a-SiO₂ with a surface OH coverage of 4.1 per nm², Mo(C6H6)2 adsorbed, supercell area of 1.45 nm²; r2SCAN+rVV10 (remark: not checked against measurements; a structure isn't fully relaxed; one patch of a glass that a learned potential made; the slab has a lower form); energy of molecular adsorption, with negative values meaning bound: -1.07 eV
bare W(110), tetrakis(dimethylamido)hafnium adsorbed on a full inhibitor layer of iodoethane (bound by EtI → C2H4* + I* + ½ H2; 2.7 per nm²), 1.48 nm² cell; rev-vdW-DF2//r2SCAN+rVV10 (remark: not checked against measurements); energy of molecular adsorption, with negative values meaning bound: -0.67 eV
bare Ru(0001) slab, HfCl4 adsorbed on a full inhibitor layer of bis(dimethylamino)dimethylsilane (bound by SiMe2(NMe2)2 → SiC6H17N2* + ½ H2; 1.9 per nm²), supercell area of 1.57 nm²; rev-vdW-DF2//r2SCAN+rVV10 (remark: not checked against measurements); energy of molecular adsorption, with negative values meaning bound: -0.63 eV
a-HfO₂ with a surface OH coverage of 6.7 per nm², benzaldehyde adsorbed, supercell area of 1.19 nm²; r2SCAN+rVV10 (remark: not checked against measurements; one patch of a glass that a learned potential made); energy of molecular adsorption, with negative values meaning bound: -1.41 eV
a-Al₂O₃ with a surface OH coverage of 7.2 per nm², MoCl5 adsorbed on a full inhibitor layer of butylphosphonic acid (bound by BuPO3H2 + OH* → PC4H10O3* + H2O; 5.4 per nm²), less one molecule per cell,, supercell area of 1.11 nm²; HSE06-D3(BJ)//r2SCAN+rVV10 (remark: not checked against measurements; includes a rearrangement of the surface; one patch of a glass that a learned potential made; the reference layer relaxed to a lower form; the slab has a lower form); energy of molecular adsorption, with negative values meaning bound: -1.58 eV
amorphous Si₃N₄ surface with 4.3 NH₂ nm⁻² and 4.3 NH nm⁻², Si3H8 adsorbed, supercell area of 1.16 nm²; HSE06-D3(BJ)//r2SCAN+rVV10 (remark: not checked against measurements; one patch of a glass that a learned potential made; the slab has a lower form); energy of molecular adsorption, with negative values meaning bound: -0.80 eV
clean TiN (100) facet, butyl(dimethylamino)dimethylsilane adsorbed, supercell area of 1.16 nm²; optB88-vdW//r2SCAN+rVV10 (remark: not checked against measurements; crowded by its periodic images); energy of molecular adsorption, with negative values meaning bound: -1.51 eV